DFT results

compound & space group & theory & bulk modulus [GPa] & experiment \\
\hline
Zn$_{2}$IrSc & No. 59 & r²SCAN & 137 & - \\
Ti4PdAl & P4/mmm & r²SCAN & 135 & - \\
zinc(II) oxide & No. 108 & r²SCAN & 132 & ZnO (wurtzite, P63mc): bulk modulus 142.56 GPa (single crystal, 298 K, adiabatic, Hill average, ultrasonic pulse) \\
AlAu$_{2}$Ca & No. 194 & r²SCAN & 67 & - \\
Ga$_{2}$InAg$_{8}$ & No. 12 & r²SCAN & 94 & - \\
ZnCrY$_{2}$As$_{2}$O$_{2}$ & No. 115 & r²SCAN & 85 & - \\
ZnRh$_{3}$Cr$_{2}$ & No. 47 & r²SCAN & 191 & - \\
Ta2WSe6 & C2/m & r²SCAN+rVV10 & 43 & - \\
Mn2Ni9Al & P4/mmm & r²SCAN & 191 & - \\
TiInCuSe$_{3}$ & No. 11 & r²SCAN & 37 & - \\
FePbIO$_{6}$ & No. 149 & r²SCAN & 100 & - \\
NbFeSe$_{2}$ & No. 14 & r²SCAN+rVV10 & 42 & - \\